Computed values

amorphous SiO2 with 1.4 free OH per nm², ligand transfer O* + BF3 → O-BF2* + F*, which hands F to a top Si atom (originally bonded to 4 O), 1.45 nm² supercell by transition-state theory on rev-vdW-DF2//r²SCAN+rVV10 (remark: not checked against measurements; one patch of a glass that a learned potential made; the site is in a strained three-membered ring; the surface is metastable, as it has a lower form) -> log10 r (r in s⁻¹ per free site) from the gas phase at 1 Torr, 150 °C 1.2, log10 r (r in s⁻¹ per free site) from the gas phase at 1 Torr, 250 °C 1.2, log10 r (r in s⁻¹ per free site) from the gas phase at 1 Torr, 350 °C 1.2, log10 k_ads→TS (s⁻¹) at 150 °C, adsorbed state as reactant 8.3, log10 k_ads→TS (s⁻¹) at 250 °C, adsorbed state as reactant 9.0, log10 k_ads→TS (s⁻¹) at 350 °C, adsorbed state as reactant 9.5
cubic boron monoarsenide (F-43m, no. 216), defect pair of H in an interstitial position and Be incorporated on the B sublattice (H_i–Be_B), charge 0, Cs symmetry, local vibrational mode: the 3rd highest of 5 by DFT (r2SCAN) (remark: may lie within the host's longitudinal optical band) -> proportion of the vibrational mode's kinetic energy localised on the beryllium of the defect 0.43, normalised kinetic energy distribution (KED) weight of the B atom contributing more to the mode out of 2 nearby 0.08, normalised kinetic energy distribution (KED) weight of the B atom contributing less to the mode out of 2 nearby 0.08, proportion of the vibrational mode's kinetic energy localised on the hydrogen of the defect 0.05, angle between ⟨110⟩ and the displacement of the defect Be atom 0 °
O diffusion into the Ir(111) surface, oxygen at 1.7 atoms per nm², moving from its lowest energy minimum at depths up to 2.15 Å to its lowest at depths of 2.15 to 4.3 Å by RPBE on rescaled rev-vdW-DF2 geometries (remark: not checked against measurements; magnetic, but relaxed without spin; the saddle leads to a state with a displaced host atom; not the effective barrier, as the route passes a lower minimum that would trap the atom) -> energy of the saddle point relative to the starting site, without zero-point energy 2.98 eV
solid Lu(C2H12B2N)3(thf) (C2H12B2N has SMILES [BH3-][N+]([BH3-])(C)C), molecular crystal, SG P21/c, 4 f.u./primitive cell by PBE0-D4//rev-vdW-DF2 (remark: the same calculation in rev-vdW-DF2 missed its lab check on differences between like compounds; melting and decomposition are ignored; this method overstates metal-organics' vapor pressures, on average over tenfold) -> log10 of the vapor pressure in Pa at 25 °C -3.9, log10 of the vapor pressure in Pa at 200 °C 4.0, log10 of the vapor pressure in Pa at 250 °C 5.3, log10 of the vapor pressure in Pa at 300 °C 6.4, equilibrium sublimation temperature at p = 1 Torr 414 K
amorphous Ga-Zn mixed oxide with a molar Ga-to-Zn ratio of 5:1, Zn atom (bonded to 5 O; 3.63 Å from the defect) at an O vacancy holding one H (charge +1; as H on metal; the missing O was bonded to 3 Ga; nearest metals Ga at 1.8 Å, Ga at 2.1 Å, Ga at 2.9 Å, Ga at 3.1 Å and Ga at 3.7 Å) by DFT (r2SCAN) (remark: such values missed their lab check; a learned potential made the glass; includes a lasting rearrangement of the glass) -> electric quadrupole interaction constant C_Q(⁶⁷Zn) 19.5 MHz, ηQ 0.83
monoclinic ZrO2 (P21/c), Mg on Zr's site next to Ta on Zr's site, charge 0, spin 1/2, about C1 symmetry, nucleus: Zr with 7 O at 2.06 to 2.26 Å, 2.26 Å from the atom with the most spin by PBEsol on HSE06 geometries (remark: this charge is never the stable one; the isotropic part is numerically unsure by about 3 MHz; the isotropic part lacks core polarization) -> ⁹¹Zr Fermi contact term A_iso 8.30 MHz
reaction Ti(C2H5)CpCl2* → TiCpCl2* + C2H5* on Al-terminated Al3Ti(110) by harmonic transition-state theory on rev-vdW-DF2 (remark: this method missed its lab check on barriers; no saddle was found on the path) -> log10 of the reverse rate constant in s⁻¹ at 300 °C, per site at unit coverages 4.1
Zn2SnO4 (P4122), Ga on Sn's site by DD-RSH-CAM (remark: a further charge may be stable; this method missed its lab check) -> maximum stable charge state, q_max 1 e, lowest stable defect charge state -1 e
two-layer WSSe stack with atomic planes S, W, Se, Se, W, S from bottom to top, under interlayer sliding from AbA BcB into AbA CaC stacking, 1 GPa pressure applied perpendicular to the layers, first letter is the lowest site, anion sites in capitals by optB86b-vdW (remark: not checked against measurements; sensitive to the choice of valence shells) -> shear domain wall energy (Frenkel-Kontorova model) 1.089 eV/nm, FK-model line energy of a tensile stacking boundary 1.714 eV/nm, width of a tensile domain wall in the Frenkel–Kontorova model 5.85 nm
PdSi (Pnma), free-standing 0.93 nm diameter [001] nanowire, 28 atoms per repeat, as Pd14Si14 by DFT (r2SCAN) (remark: partly reconstructed from the ideal cut) -> N(EF) 0.194 states/(eV atom)
indium gallium zinc oxide (P2/m, no. 10), Re incorporated on the Ga sublattice (Re_Ga), Ga and Zn ordered in rows, charge +2, spin 1, about Cs symmetry, nucleus: O with 1 Re at 1.96 Å and 3 In at 2.25 to 2.31 Å, 1.96 Å from the atom with the most spin by hybrid DFT (HSE06) -> principal component of A(¹⁷O) with the smallest absolute value -6.51 MHz, ¹⁷O A-tensor eigenvalue of intermediate magnitude 7.38 MHz, ¹⁷O HFC principal value Aii (greatest in magnitude) -7.85 MHz, A_iso^core(¹⁷O) 5.85 MHz
divanadium nitride (P-31m, no. 162), vacancy-assisted Li migration, substitutional on the V site, paired with a V vacancy, chemical potentials limited by the elemental phases or spontaneous vacancy formation, competing compounds neglected by PBEsol on r²SCAN geometries (remark: the same calculation in r2SCAN missed its lab check; a structure wasn't relaxed in its final electronic state; diffusion in real samples may be far faster) -> activation energy of diffusion with equilibrium vacancies, V-rich 5.58 eV, activation energy of diffusion with equilibrium vacancies, N-rich 3.90 eV
gas-phase abstraction Ti(CH3)2Cp2 + NH2 → Ti(CH2)(CH3)Cp2 + NH3 by ωB97M-V//ωB97X-D3(BJ) (remark: this method missed its lab check on activation energies) -> activation enthalpy ΔH‡ at 298 K for the doublet pathway from isolated reactants 17.5 kJ mol⁻¹
α-Al2O3 (R-3c), Bi on Al's site, net spin 0 μB at charge 0 and 1 μB at charge -1 by HSE06 + one-dimensional multiphonon theory (remark: depends on where the coupling is taken; such values missed their lab check badly, and real capture can be far faster) -> direct NMP electron capture cross section, 300 K, charge state 0 3.8e-18 cm², direct NMP electron capture cross section, 150 K, charge state 0 4.5e-18 cm², direct NMP electron capture cross section, 450 K, charge state 0 3.5e-18 cm², electron trapping coefficient at 300 K via direct multiphonon emission, trap charge state 0 prior to capture 7.2e-11 cm³/s, activation energy of the electron capture cross-section near 300 K, charge state 0 -0.01 eV
amorphous oxide with a metal composition of In:Ga:Zn = 1:1:4, O atom (bonded to 1 Ga and 3 Zn; 3.68 Å from the defect) at an O vacancy (charge 0; the missing O was bonded to 3 Zn; nearest metals Zn at 1.6 Å, Zn at 1.7 Å, Zn at 2.1 Å, Zn at 3.0 Å and Zn at 3.0 Å) by DFT (r2SCAN) (remark: such values missed their lab check; a learned potential made the glass) -> NQCC C_Q for ¹⁷O -2.84 MHz, ηQ 0.62
ScAl (Pm-3m, no. 221), vacancy-assisted Si migration, substitutional on the Al site, paired with an Al vacancy, chemical potentials limited by the elemental phases or spontaneous vacancy formation, competing compounds neglected by RPBE on r²SCAN geometries (remark: the same calculation in r2SCAN missed its lab check; the whole cell distorts, so it may depend on the cell's size; an upper bound; diffusion in real samples may be far faster) -> activation energy of diffusion with equilibrium vacancies, Sc-rich 2.56 eV, activation energy of diffusion with equilibrium vacancies, Al-rich 3.43 eV
ordered Hf0.5Zr0.5O2 (Pc, no. 7), defect pair of H in an interstitial position and W incorporated on the Hf sublattice (H_i–W_Hf), polar orthorhombic phase, Hf and Zr in alternate (001) planes, charge -2, spin 1/2, about C1 symmetry, nucleus: Hf with 7 O at 2.03 to 2.31 Å, 3.83 Å from the atom with the most spin by r²SCAN on HSE06 geometries (remark: hardly checked against measurements for such a metal; the isotropic part lacks core polarization) -> isotropic hyperfine coupling constant of ¹⁷⁷Hf 2.77 MHz, axial part (A∥ − A_iso)/2 of the ¹⁷⁷Hf hyperfine tensor 0.11 MHz
titanium monosilicide (Pnma, no. 62), vacancy-assisted Mn migration, replacing titanium, paired with a titanium vacancy, with b < c < a by optB86b-vdW on r²SCAN geometries (remark: not checked against measurements; activation energies built on it missed their lab check) -> energy barrier for migration parallel to [010] 3.08 eV, upper-bound activation energy for migration in three dimensions 3.55 eV, energy of the highest solute–vacancy exchange transition state above the lowest-energy solute–vacancy pair 2.10 eV
beryllium (P63/mmc, no. 194), under (10-10)[-12-10] shear, all other stress components relaxed by DFT (PBEsol) (remark: the same calculation in r2SCAN missed its lab check) -> theoretical shear strength at the first true-stress peak 14.2 GPa
bixbyite In2O3 exposing an adsorbate-free (111) plane, Cl atom (in Cl4Ta; bonded to Ta, and to In of the surface; Cl-Ta 2.55 Å, Cl-surface In 2.51 Å) of reacted TaCl5 (split into Cl4Ta (on In and O) and Cl (on In)), surface coverage 0.56 nm⁻² by PBEsol ΔSCF on r²SCAN+rVV10 geometries (remark: its lab check passed, but had no case like this; other products may be lower) -> EB(Cl 2p3/2) (adsorbate-free surface E_vac = 0, calibrated to one experimental line) 204.10 eV
interstitial H close to the a-SiO2/(-201)-oriented β-Ga2O3 interface, 5.9 Å into the amorphous SiO2 from interface 2, bonded to 1 O at charge +1, bonded to 1 Si at charge -1, Fermi level at the VBM of β-Ga2O3, against H2 molecules by hybrid DFT (HSE06) (remark: one site in one model; not checked against measurements) -> formation energy of the 0 charge state 2.31 eV
gaseous BH2(PH3), name: dihydrido(phosphine)boron by binary-encounter-Bethe (BEB) theory on G0W0 levels//ωB97X-D3(BJ) (remark: not checked against measurements) -> total electron-impact ionization cross section at 8 eV 0.229 Å², total electron-impact ionization cross section at 10 eV 0.655 Å², total electron-impact ionization cross section at 12 eV 1.00 Å², total electron-impact ionization cross section at 15 eV 1.99 Å², total electron-impact ionization cross section at 20 eV 4.02 Å², total electron-impact ionization cross section at 30 eV 6.64 Å²
WN (Pm-3m), Ca migration by the interstitial mechanism by optB86b-vdW on r²SCAN geometries (remark: not checked against measurements) -> barrier to long-range 3D migration 6.56 eV, highest saddle-point energy along the Ca diffusion path relative to bulk Ca 6.87 eV
hexagonal La2O3 (P-3m1), Ge on La's site next to interstitial H, charge +2, C1 symmetry by DFT (r2SCAN) -> length of the defect's H-O bond 0.974 Å, H···O distance from the defect H atom to the nearest acceptor it points toward 1.936 Å, total magnetic moment (spin contribution) 0 μ_B